Computed values

Calculations on the point defect Mn<sub>Si</sub> in Ta<sub>2</sub>Si (No. 140) (1 out of 8) with DFT (PBEsol) yield a substitutional energy of 1.0 eV.